Simulation summary

PET-OMat-S+D3(BJ) (machine-learned potential) predicts that K2GeH6 [P-3m1] has a lowest ω$_{opt}$(Γ) (< 0 if imaginary) of 112.4 cm⁻¹.

LAK predicts that B2NP [P-4m2] (+2.4% biaxial strain in the (001) plane) has a hole effective mass (harmonic mean over directions) of 0.314 m0, a strain energy of 15.15 meV atom⁻¹ and a mean biaxial stress (tension positive) of 11.25 GPa.

HISS+SOC gives ordered MoSi$_{0.5}$Ge$_{1.5}$ [Amm2] a calculated bandgap energy of 0.00 eV.

r2SCAN meta-GGA gives clinosafflorite (CoAs$_2$) (-0.5% uniaxial strain along [010]) (remark: without LO-TO splitting) an ω$_{max}$(Γ) of 326 cm⁻¹.

DFT (PBEsol) gives rock-salt SnTe (+3% uniaxial strain along [110], other dimensions held) (remark: doubtful: the k-mesh, or the interpolation on it, may be too coarse; without LO-TO splitting) an ω$_{max}$(Γ) of 24 cm⁻¹. In experiments on unstrained SnTe (rock salt, Fm-3m), the zone-centre TO phonon is 3.2 meV (4 K).

rev-vdW-DF2 predicts that Re$_2$S$_2$SeTe [P3m1] has a volume of 19.7 Å^3/atom.

r2SCAN meta-GGA predicts that SrTiO3 [R3c] has a theoretical density of 5.098 g/cm^3, an avg. NN distance r$_{NN}$ of 2.057 angstrom, a unit cell dimension a of 5.529 angstrom, a c of 13.54 angstrom and a mean Sr-site bond distance (CN = 6) of 2.685 angstrom. In the lab, SrTiO3 (Pm-3m) shows a density of 5.1 g/cm³.

r2SCAN meta-GGA predicts that VFe$_4$Pd [F$\bar{4}$3m] (on the lattice of NbFe4Pd) (remark: doubtful) has an avg. NN distance r$_{NN}$ of 2.539 angstrom and a mean V-site bond distance (CN = 16) of 2.858 angstrom.

HSE06 hybrid DFT gives CdHgSTe [Pmm2] a volume of 30.2 Å^3/atom.

HSE06+D3(BJ) gives ZrS3 [P21/m] (+1.5% uniaxial strain along [010]) a lowest ω$_{opt}$(Γ) (< 0 if imaginary) of 86.01 cm⁻¹.

HSE06 hybrid DFT gives antiperovskite Sr$_3$SnO (+2.4% biaxial strain in the (001) plane) a strain energy of 11.73 meV atom⁻¹.

HSE06 hybrid DFT predicts that CdInAlTe4 [I-4] has a calculated bandgap energy of 1.96 eV.

DFT (PBEsol) predicts that ordered Hg$_{0.6}$Zn$_{0.4}$Te [I$\bar{4}$m2] (-2.4% uniaxial strain along [001]) (remark: without LO-TO splitting) has an ω$_{max}$(Γ) of 177 cm⁻¹.

TASK predicts that CaThBr$_6$ [C2/m] has a calculated direct band gap of 4.670 eV.

r2SCAN+SOC predicts that CsRb$_3$Sb$_2$F$_{10}$ [Amm2] (remark: doubtful: it includes the strain energy of another functional's geometry) has a Rb$_2$SbF$_5$–Cs$_2$SbF$_5$ mixing energy (Cmcm endmembers as reference) of 6.232 meV atom⁻¹.

HSE06 hybrid DFT predicts that Zr$_4$CN$_3$ [Amm2] has a heat of formation of -1.15 eV atom⁻¹.